Calculated properties

According to DFT-LDA, SnAu₂H₈ (space group P1̄, #2) (uniaxial strain ε = -1.6% along [100]) (remark: doubtful: the average over energy may be far from the value at the Fermi level itself, and can even change the other way) has a density of states N(E) averaged over approximately EF ± 0.4 eV of 0.053 states/eV per atom.

According to HISS, K3Ag3SbAs (space group R3m) (at 4.5 GPa) has a calculated energy band gap of 1.64 eV.